Calculated properties

Crystal & Space group & Functional & Remark & Result \\
\hline
Ca₂Ag₇ & Cmcm, orthorhombic & r2SCAN & metallic, and in good metals electrons carry most of the heat & K/G 2.71; longitudinal acoustic velocity 3.76 km/s; transverse speed of sound 1.87 km/s; mean acoustic wave velocity 2.10 km/s; Debye temperature (ΘD) 228 K; minimum lattice thermal conductivity 0.56 W m⁻¹ K⁻¹ \\
La2AuSn & P21/m & r2SCAN & - & ρ × λ (worst axis) 38.6 ×10⁻¹⁶ Ω m²; degree of transport spin polarisation 20 % \\